amorphous SnSiInOx (Sn:Si:In = 65:25:10); r2SCAN+rVV10 (remark: a learned potential made the glass); harmonic specific heat at 100 K: 0.170 J/g·K; harmonic specific heat at 150 K: 0.254 J/g·K; harmonic specific heat at 200 K: 0.322 J/g·K; harmonic specific heat at 250 K: 0.374 J/g·K; harmonic specific heat at 300 K: 0.414 J/g·K; harmonic specific heat at 400 K: 0.469 J/g·K
amorphous Sb–Te (35 at.% Sb and 65 at.% Te); r2SCAN+rVV10 (remark: a learned potential made the glass); harmonic specific heat at 100 K: 0.170 J/g·K; harmonic specific heat at 150 K: 0.185 J/g·K; harmonic specific heat at 200 K: 0.190 J/g·K; harmonic specific heat at 250 K: 0.193 J/g·K; harmonic specific heat at 300 K: 0.195 J/g·K; harmonic specific heat at 400 K: 0.196 J/g·K
amorphous ZnGaOx (Zn:Ga = 74:26); r2SCAN+rVV10 (remark: a learned potential made the glass); harmonic specific heat at 500 K: 0.570 J/g·K; harmonic specific heat at 600 K: 0.587 J/g·K
amorphous In–Ge–As–Se (10 at.% In, 8 at.% Ge, 50 at.% As and 32 at.% Se); r2SCAN+rVV10 (remark: a learned potential made the glass); harmonic specific heat at 500 K: 0.306 J/g·K; harmonic specific heat at 600 K: 0.308 J/g·K
amorphous AlZrKBOx (Al:Zr:K:B = 49:20:17:14); r2SCAN+rVV10 (remark: a learned potential made the glass); harmonic specific heat at 500 K: 0.815 J/g·K; harmonic specific heat at 600 K: 0.855 J/g·K
amorphous HfLaAlZrOx (Hf:La:Al:Zr = 37:31:25:7); r2SCAN+rVV10 (remark: a learned potential made the glass); harmonic specific heat at 500 K: 0.405 J/g·K; harmonic specific heat at 600 K: 0.418 J/g·K
amorphous Sn-In-Zn-O (cation ratio Sn:In:Zn = 52:38:10); r2SCAN+rVV10 (remark: a learned potential made the glass); harmonic specific heat at 500 K: 0.437 J/g·K; harmonic specific heat at 600 K: 0.451 J/g·K
amorphous Ga–Sb–Te (8 at.% Ga, 48 at.% Sb and 44 at.% Te); r2SCAN+rVV10 (remark: a learned potential made the glass); harmonic specific heat at 500 K: 0.206 J/g·K; harmonic specific heat at 600 K: 0.206 J/g·K
amorphous lanthanum yttrium aluminum oxide (La0.73Y0.18Al0.09O1.5); r2SCAN+rVV10 (remark: a learned potential made the glass); harmonic specific heat at 100 K: 0.182 J/g·K; harmonic specific heat at 150 K: 0.257 J/g·K; harmonic specific heat at 200 K: 0.307 J/g·K; harmonic specific heat at 250 K: 0.340 J/g·K; harmonic specific heat at 300 K: 0.363 J/g·K; harmonic specific heat at 400 K: 0.390 J/g·K
amorphous Ge–Te–S (18 at.% Ge, 52 at.% Te and 30 at.% S); r2SCAN+rVV10 (remark: a learned potential made the glass; the alloy has partly unmixed); harmonic specific heat at 500 K: 0.273 J/g·K; harmonic specific heat at 600 K: 0.275 J/g·K
Fe–Hf–B glass (76 at.% Fe, 12 at.% Hf and 12 at.% B); r²SCAN (remark: a learned potential made the glass); harmonic specific heat at 100 K: 0.196 J/g·K; harmonic specific heat at 150 K: 0.265 J/g·K; harmonic specific heat at 200 K: 0.304 J/g·K; harmonic specific heat at 250 K: 0.327 J/g·K; harmonic specific heat at 300 K: 0.341 J/g·K; harmonic specific heat at 400 K: 0.358 J/g·K
amorphous SiAlOx (Si:Al = 75:25); r2SCAN+rVV10 (remark: a learned potential made the glass); harmonic specific heat at 500 K: 0.979 J/g·K; harmonic specific heat at 600 K: 1.04 J/g·K